Calculations on the neutral Kr interstitial in trigonal Ir2Al3 [P-3m1, No. 164] (45-atom cell, Al-rich) with PET-OMat-S (machine-learned potential) yield a formation energy E_f of 3.63 eV.
With r²SCAN, we obtain for Cl incorporated on the P sublattice in cubic V3P [Pm-3n, No. 223] (1 in 8) an energy of substitution of 4.10 eV.
With GGA-PBEsol, we obtain for monoclinic MnGa2O4 (manganese gallate) [C2/m, No. 12] (remark: not the ground state) an atomic volume of 10.7 Å³ per atom.
Calculations on a (010) surface slab of KCNS (about 13 Å thick, with O for the outermost S) with MS2 yield an electron affinity (EA) of 1.02 eV.
With r²SCAN, we obtain for K substituting for Ba in Ba2OsHO6 [Cm] (1 in 10) (remark: not the ground state) a net spin magnetic moment per cell of 4 μ_B and a maximum local spin moment of 0.414 μ_B.
Calculations on the (001) surface of PtCu4 [I4/m] (5.5 Å film) with r²SCAN yield an average nearest-neighbour interatomic distance of 2.527 Å, a film thickness t from the outermost nuclear positions of 3.748 Å and a minimum nearest-neighbour distance of 2.514 Å.
Calculations on a two-dimensional crystal of tetragonal ordered CuS0.5Te0.5 [P4mm, No. 99] (4 layers) with r²SCAN+D3(BJ) yield a cleaving energy of 0.68 J/m2.
Calculations on orthorhombic RbHg2InTe4 [I222, No. 23] with LDA yield a direction-averaged hole mass mh (harmonic mean) of 1.191 m_e.
Calculations on Ba incorporated on the La sublattice in trigonal LaPt2B [P3212, No. 153] (1 in 9) with HSE06 yield a DOS near EF (about ±0.4 eV) of 0.229 states/eV per atom.
With optB88-vdW, we obtain for tetragonal Zr4IrGa(100) [I422, No. 97] (9.9 Å film) a DOS near EF (about ±0.2 eV) of 1.130 states/eV per atom.
With r²SCAN, we obtain for tetragonal Cr8B3C [P422, No. 89] an atomic volume of 9.1 Å³ per atom.
With r²SCAN, we obtain for cubic FeRhPdZn [F-43m, No. 216] a unit-cell edge length a of 6.011 Å.
Calculations on AgCo2GaF8 [Cmmm] with r²SCAN (remark: not the ground state) yield a maximum local spin moment of 2.685 μ_B.
With HSE06, we obtain for delta-titanium nitride a theoretical band gap of 0.00 eV. As measured, it has a band gap of 0 eV (rock-salt (B1), a metal, no gap).
With r²SCAN+D3(BJ), we obtain for rhombohedral AuCu2Sn4(0001) [R-3m, No. 166] (8.9 Å film) a DOS near EF (about ±0.2 eV) of 0.405 states/eV per atom.
With r²SCAN, we obtain for a neutral Te vacancy defect (site 3 of 4) in rhombohedral MgCd6Se3Te4 [R3m, No. 160] (42-atom cell, from the pure elements) a formation energy E_f of 2.77 eV.
With TM, we obtain for MgMn2F6 [R-3] (remark: doubtful: it includes the strain energy of another functional's geometry) a formation energy of -2.74 eV atom⁻¹.
With HSE06, we obtain for beta-mercury tetraborate a theoretical largest eigenvalue gap in the neighborhood of the Fermi level of 4.217 eV and a theoretical occupied-unoccupied gap of 3.555 eV.
With GGA-PBEsol, we obtain for the (101) surface of LaCoSb2 [P4/nmm] (11.9 Å film) an electron work function of 4.21 eV.
Calculations on Ni incorporated on the Mn sublattice in cubic MnRh2Ga [Fm-3m, No. 225] (12.5% Ni) with GGA-PBEsol yield a DOS near EF (about ±0.4 eV) of 0.619 states/eV per atom, an electron spin polarization in an energy window around EF of 58.43 %, a net spin magnetic moment per cell of 30.82 μ_B and a maximum local spin moment of 3.485 μ_B.
Calculations on a two-dimensional crystal of tetragonal YbOBr (ytterbium oxybromide) [P4/nmm, No. 129] (3 layers) with HSE06+D3(BJ) (remark: 4f levels left out) yield an electron affinity (EA) of 2.35 eV.
With r²SCAN, we obtain for neutral antisite Ir on the vanadium sublattice in tetragonal VIr2Co [P4/mmm, No. 123] (32-atom cell, from the pure elements) a formation energy E_f of 2.59 eV.
With GGA-PBEsol, we obtain for Cd substituting for V in VIr3 [Pm-3m] (1 in 8) a DOS near EF (about ±0.4 eV) of 0.652 states/eV per atom.
With GGA-PBEsol, we obtain for orthorhombic ordered FeSi1.75Ge0.25 [Imm2, No. 44] a formation energy of -0.23 eV atom⁻¹.
With r²SCAN, we obtain for triclinic MgPbSe2 [P-1, No. 2] a unit-cell edge length a of 4.109 Å, a lattice parameter b of 7.123 Å and a cell length c of 7.297 Å.
Calculations on orthorhombic ZrIrCu [Cmcm, No. 63] with r²SCAN+SOC (remark: doubtful: it includes the strain energy of another functional's geometry) yield a formation energy of -0.65 eV atom⁻¹.
Calculations on Pb incorporated on the In sublattice (site 1 of 2) in trigonal Sr9In3O2 [P-3, No. 147] (1 in 9) with GGA-PBEsol yield a DOS near EF (about ±0.4 eV) of 0.774 states/eV per atom.
Calculations on a neutral B interstitial in Sn4As3S [Cmmm] (32-atom cell, from the pure elements) with PET-OMat-S (machine-learned potential) yield a formation energy E_f of 1.20 eV.
Calculations on the (100) surface of Cu2InGaSe2Te2 [C2] (14.7 Å film) with HSE06 yield a theoretical band gap of 1.69 eV.
Calculations on neutral interstitial S in triclinic NbS2F2 [P-1, No. 2] (30-atom cell, from the pure elements) with r²SCAN+rVV10 yield a formation energy E_f of 1.77 eV.
With optB88-vdW, we obtain for monoclinic Nb2VC2(001) [C2/m, No. 12] (5.5 Å film) a DOS near EF (about ±0.2 eV) of 0.749 states/eV per atom.
With r²SCAN+SOC, we obtain for tetragonal BaCaLa(100) [P4/nmm, No. 129] (9.8 Å film) a DOS near EF (about ±0.2 eV) of 1.602 states/eV per atom.